First-principles data

At the DD-r²SCAN level, Hf on Si's site next to N on O's site in α-quartz SiO2 (space group P3221) (in its lowest form at each charge) (remark: depends on the cell's size; not checked against measurements) shows a ΔV$_{rel}$ (q = +2, E$_{F}$ = E$_{V}$) of -2.0 Å^3 and a charge-state +2 relaxation volume, Fermi level pinned to the conduction band edge of 39.3 Å^3.

According to HISS, silicon replacing boron (Si$_\text{B}$) in hexagonal BN (M$_{tot}$ = 0 μ_B at q = +1, M$_{tot}$ = 1 μ_B at q = 0) (remark: one vibration describes it poorly; from an extrapolated curve; such barriers missed their lab check, and real ones can be far lower) has a ΔE$_{b}$ for electron capture, q = +1 (classical, from potential energy curves along the configuration coordinate) of 0.03 eV and a Marcus electron-capture barrier, q = +1 of 0.00 eV.